Simulation summary

- otherwise H-terminated Si(001)-2×1, band of the antisymmetric C-H stretch of CH3 bonded to Ge (2 modes per cell) at the reacting site after the step SiH3CH3(g) → SiH3* + CH3* (at neighbouring atoms of two dimers in one row (bare Ge and bare Ge)), cell area 2.4 nm²: r2SCAN+rVV10 (remark: the product may have lower forms) intensity-weighted average harmonic wavenumber 3129 cm^-1, ν_anh (Morse estimate) 3002 cm^-1, harmonic vibrational frequency upon H-to-D isotopic substitution 2318 cm^-1
- gaseous IrO2F2, name: difluorodioxoiridium: ωB97X-D3(BJ) highest Hirshfeld atomic spin density on any O atom 0.38, Hirshfeld spin density on each fluorine atom -0.02
- CoSi (No. 198), Si vacancy defect: PBEsol + dilute-defect thermodynamics (remark: the same calculation in r2SCAN missed its lab check on diffusion in compounds) apparent activation energy of defect formation at 300 °C in the perfectly stoichiometric compound 1.92 eV, effective formation energy at 300 °C with 0.2 at.% excess Co 1.24 eV, effective formation energy at 300 °C with 0.2 at.% excess Si 3.27 eV
- defect complex of an oxygen vacancy and an added fluorine atom near the a-Al₂O₃/a-InGaZn₄O₇ heterointerface, 0.2 Å from interface 1 on the amorphous Al₂O₃ side: HISS (remark: one site in one model; shallow levels aren't counted) lowest-formation-energy charge state across the whole amorphous InGaZn₄O₇ band gap 1 e